First-principles data

Task: estimate the LAK on r²SCAN geometries result for an O atom (neighbours Zn at 1.94 Å (which has 4 O), In at 2.05 Å (4 O), In at 2.14 Å (5 O); 2.69 Å from the defect) at an O vacancy holding one H (charge +1; as H on metal; the missing O was bonded to 3 In; nearest metals In at 2.0 Å, In at 2.2 Å, In at 2.3 Å, Ga at 3.2 Å and Zn at 3.6 Å) in amorphous InGaZnO4 with a low mass density of 4.75 g cm⁻³ (remark: such values missed their lab check; a learned potential made the glass).
Answer: ¹⁷O quadrupole coupling constant (C_Q) 5.17 MHz and asymmetry parameter η of the electric field gradient tensor 0.46